Calculated properties

cubic yttrium(III) oxide, magnesium replacing yttrium (Mg<sub>Y</sub>), site 24d at 0.28 0 0.25 by r²SCAN with HSE06 band edges (remark: further charges may be stable) → unpaired electron count at charge +1 0.00, unpaired electron count at charge 0 1, unpaired electron count at charge -1 0.00
triclinic C<sub>16</sub>H<sub>10</sub>Cl<sub>4</sub>O<sub>6</sub>Zn (space group P-1, no. 2), missing hydrogen atom (v<sub>H</sub>), site 2i at 0.5 0.63 0.51 by r²SCAN+rVV10 with HSE06 band edges → unpaired electron count at charge 0 1, unpaired electron count at charge -1 0.00